Calculated properties

r²SCAN gives double perovskite Ba2YSbO6 a Vzz at the Ba nucleus of 0.00 ×10²¹ V/m², a Vzz at the Y nucleus of 0.00 ×10²¹ V/m², a Vzz at the Sb nucleus of 0.00 ×10²¹ V/m², a Vzz at the O nucleus of 6.53 ×10²¹ V/m², an EFG asymmetry parameter η at the O site of 0.00 and a modulus of the oxygen nuclear quadrupole coupling e²Qq/h of 4.04 MHz.
r2SCAN+rVV10 gives the cesium lithium iodide Cs3LiI4 (Cmcm) a Vzz at the Li nucleus of 0.04 ×10²¹ V/m², an EFG asymmetry parameter η at the Li site of 0.81, a modulus of the lithium nuclear quadrupole coupling e²Qq/h of 0.039 MHz and a position of the highest-frequency peak in the lithium NQR spectrum of 0.022 MHz.
r²SCAN predicts that GeSi2S6 (C2/c) has a Vzz at the Ge nucleus of -1.88 ×10²¹ V/m², an EFG asymmetry parameter η at the Ge site of 0.10, a modulus of the germanium nuclear quadrupole coupling e²Qq/h of 8.92 MHz, a position of the highest-frequency peak in the germanium NQR spectrum of 1.48 MHz, a Vzz at the Si nucleus of -1.20 ×10²¹ V/m² and an EFG asymmetry parameter η at the Si site of 0.81.
r²SCAN predicts that intermetallic Y2ZrAg (P4/mmm) has a Vzz at the Y nucleus of -2.80 ×10²¹ V/m², an EFG asymmetry parameter η at the Y site of 0.00, a Vzz at the Zr nucleus of 3.19 ×10²¹ V/m², an EFG asymmetry parameter η at the Zr site of 0.00, a modulus of the zirconium nuclear quadrupole coupling e²Qq/h of 13.6 MHz and a position of the highest-frequency peak in the zirconium NQR spectrum of 4.08 MHz.
r²SCAN gives KUSiO5(OH) (P2_1) a Vzz at the H nucleus of 4.01 ×10²¹ V/m², an EFG asymmetry parameter η at the H site of 0.03, a modulus of the hydrogen nuclear quadrupole coupling e²Qq/h of 0.277 MHz, a position of the highest-frequency peak in the hydrogen NQR spectrum of 0.210 MHz, a Vzz at the Si nucleus of -2.01 ×10²¹ V/m² and an EFG asymmetry parameter η at the Si site of 0.49.
r²SCAN predicts that CaBeSi2O6 (C2/c) has a Vzz at the Ca nucleus of -5.09 ×10²¹ V/m², an EFG asymmetry parameter η at the Ca site of 0.92, a modulus of the calcium nuclear quadrupole coupling e²Qq/h of 5.02 MHz, a position of the highest-frequency peak in the calcium NQR spectrum of 0.976 MHz, a Vzz at the Be nucleus of -0.26 ×10²¹ V/m² and an EFG asymmetry parameter η at the Be site of 0.13.
r²SCAN predicts that intermetallic HfIn2 (Cmcm) has a Vzz at the Hf nucleus of -11.3 ×10²¹ V/m², an EFG asymmetry parameter η at the Hf site of 0.99, a modulus of the hafnium nuclear quadrupole coupling e²Qq/h of 919 MHz and a position of the highest-frequency peak in the hafnium NQR spectrum of 176 MHz.
r2SCAN+rVV10 gives Zr3SbS8 (R-3m) a Vzz at the Zr nucleus of -0.74 ×10²¹ V/m², an EFG asymmetry parameter η at the Zr site of 0.91, a modulus of the zirconium nuclear quadrupole coupling e²Qq/h of 3.13 MHz, a position of the highest-frequency peak in the zirconium NQR spectrum of 0.841 MHz, a Vzz at the Sb nucleus of -3.52 ×10²¹ V/m² and an EFG asymmetry parameter η at the Sb site of 0.00.